r2SCAN+D3(BJ) predicts that the (001) surface of Rh8Sn (I4/mmm) (5.8 Å film) has an E_vac − E_F of 4.9 eV.

HLE16 gives a (001)-oriented surface of RuAs3 (P-1, No. 2) (3.9-Å-thick slab) (remark: doubtful) an E_vac − E_F of 5.8 eV.

r2SCAN meta-GGA predicts that an atomically thin sheet of Nb2Se3 (P3m1, No. 156) (3 layers thick) (remark: doubtful) has an E_vac − E_F of 5.3 eV.

DFT (PBEsol) predicts that the (110) surface of MnFe2CoPt2 (P4mm) (5.6 Å film) has an E_vac − E_F of 5.0 eV.

DFT-LDA predicts that a (110)-oriented surface of ScTiIrNi (F-43m, No. 216) (6.6-Å-thick slab) has an E_vac − E_F of 3.7 eV.

WC gives a (100)-oriented surface of BaPtNiAl5 (Imm2, No. 44) (6.2-Å-thick slab) an E_vac − E_F of 3.4 eV.

HSE06 hybrid DFT gives a (110)-oriented surface of NbMnRuIr (F-43m, No. 216) (4.4-Å-thick slab) an E_vac − E_F of 4.4 eV.

HSE06 hybrid DFT gives Cl substituting for Te (next to 2 V and 1 Zr) in a sheet of Zr2VS4Te2 (1 in 6) (remark: doubtful: the k-mesh, or the interpolation on it, may be too coarse) an E_vac − E_F of 6.0 eV.

WC predicts that a (010)-oriented surface of Pd4Au3Sn2 (C2/m, No. 12) (8.3-Å-thick slab) has an E_vac − E_F of 4.7 eV.

HSE06 hybrid DFT gives strontium substituting for lanthanum (Sr_La) in a sheet of LaTlI (1 in every 8 substituted) (remark: doubtful) an E_vac − E_F of 4.4 eV.

r2SCAN meta-GGA gives a (11-20)-oriented surface of MgLaPd2 (R-3m, No. 166) (9.0-Å-thick slab) an E_vac − E_F of 3.5 eV.

HISS+SOC gives the (010) surface of In2Au2Sn (P21/m) (7.1 Å film) an E_vac − E_F of 4.5 eV.